When YAlGe2 in I4/mmm is calculated with r²SCAN, the resistivity times mean free path along worst axis is 47.8 ×10⁻¹⁶ Ω m².
When Ca2AuSb in Amm2, #38 is calculated with r2SCAN+rVV10, the resistivity times mean free path along worst axis is 132 ×10⁻¹⁶ Ω m².
When ordered SrCu2In0.5Ga1.5 in P-4m2, #115 is calculated with r²SCAN, the resistivity times mean free path along worst axis is 25.8 ×10⁻¹⁶ Ω m².
We ran r²SCAN on Sr2Co2Ge2N in C2/m, #12 and found that its resistivity times mean free path along worst axis is 70.7 ×10⁻¹⁶ Ω m².
We ran r²SCAN on Sc3Zn9Al2 in Immm and found that its resistivity times mean free path along worst axis is 20.1 ×10⁻¹⁶ Ω m².
We ran r2SCAN+rVV10 on KTcP in P4/nmm, #129 and found that its resistivity times mean free path along worst axis is 57.7 ×10⁻¹⁶ Ω m².
When Ba2IrPdIn4 in Amm2, #38 is calculated with r²SCAN, the resistivity times mean free path along worst axis is 24.5 ×10⁻¹⁶ Ω m².
When Mn4ZnSnC2 in P-6m2, #187 is calculated with r²SCAN, the resistivity times mean free path along worst axis is 114 ×10⁻¹⁶ Ω m².
When Mg3InGa in P2_1/m, #11 is calculated with r²SCAN, the resistivity times mean free path along worst axis is 13.1 ×10⁻¹⁶ Ω m².
When CaAu3Ge in P4/nmm is calculated with r²SCAN, the resistivity times mean free path along worst axis is 16.9 ×10⁻¹⁶ Ω m².
We ran r²SCAN on LaZrS3 in Cmcm, #63 and found that its resistivity times mean free path along worst axis is 198 ×10⁻¹⁶ Ω m².
When La8PtZn2 in C2/m, #12 is calculated with r²SCAN, the resistivity times mean free path along worst axis is 32.8 ×10⁻¹⁶ Ω m².
When Au4Zn5 in I4/mmm, #139 is calculated with r²SCAN, the resistivity times mean free path along worst axis is 9.72 ×10⁻¹⁶ Ω m².
We ran r²SCAN on ScZr5Ru6 in Cmmm and found that its resistivity times mean free path along worst axis is 17.9 ×10⁻¹⁶ Ω m².
We ran r²SCAN on Mg2ZrRh in P4mm, #99 and found that its resistivity times mean free path along worst axis is 24.1 ×10⁻¹⁶ Ω m².
We ran r²SCAN on Sc5CS4 in I4/m, #87 and found that its resistivity times mean free path along worst axis is 14.6 ×10⁻¹⁶ Ω m².
We ran r²SCAN on NbVSb4 in Cm, #8 and found that its resistivity times mean free path along worst axis is 142 ×10⁻¹⁶ Ω m².
When Y5Ni3 in P63/mcm is calculated with r²SCAN, the resistivity times mean free path along worst axis is 26.9 ×10⁻¹⁶ Ω m².
When TiTaMo in P3m1, #156 is calculated with r²SCAN, the resistivity times mean free path along worst axis is 11.1 ×10⁻¹⁶ Ω m².
When Ca5YbO6 in C2/m, #12 is calculated with r²SCAN, the resistivity times mean free path along worst axis is 218 ×10⁻¹⁶ Ω m².
We ran r²SCAN on Mg2NiRh5B2 in P4/mbm, #127 and found that its resistivity times mean free path along worst axis is 31.6 ×10⁻¹⁶ Ω m² and its spin polarisation of current is 13 %.
We ran r²SCAN on Sr2NiPd4As3 in P-4m2 and found that its resistivity times mean free path along worst axis is 33.4 ×10⁻¹⁶ Ω m².
We ran r²SCAN on Ho2FeC4 in Ibam, #72 and found that its resistivity times mean free path along worst axis is 758 ×10⁻¹⁶ Ω m².
When YRh4Ga2 in Pnma, #62 is calculated with r²SCAN, the resistivity times mean free path along worst axis is 33.0 ×10⁻¹⁶ Ω m².
When MgNi2Cu in I4/mmm, #139 is calculated with r²SCAN, the resistivity times mean free path along worst axis is 8.73 ×10⁻¹⁶ Ω m².
We ran r²SCAN on V3Cr2Ni in P4/mmm and found that its resistivity times mean free path along worst axis is 17.4 ×10⁻¹⁶ Ω m² and its spin polarisation of current is 17 %.
When HfTa4Nb3 in P4/mmm is calculated with r²SCAN, the resistivity times mean free path along worst axis is 5.63 ×10⁻¹⁶ Ω m².
We ran r²SCAN on SrIrZnGa2 in P4/mmm and found that its resistivity times mean free path along worst axis is 23.0 ×10⁻¹⁶ Ω m² and its spin polarisation of current is 17 %.
We ran r²SCAN on NbRuAs in Pnma, #62 and found that its resistivity times mean free path along worst axis is 64.9 ×10⁻¹⁶ Ω m².
When LaCo4Sn6 in I-42m is calculated with r²SCAN, the resistivity times mean free path along worst axis is 40.2 ×10⁻¹⁶ Ω m² and the spin polarisation of current is 57 %.
When Mg3ZnAl3Ge2 in P-62m, #189 is calculated with r²SCAN, the resistivity times mean free path along worst axis is 21.3 ×10⁻¹⁶ Ω m².
We ran r2SCAN+rVV10 on LaCuBi2 in P4/nmm, #129 and found that its resistivity times mean free path along worst axis is 65.4 ×10⁻¹⁶ Ω m².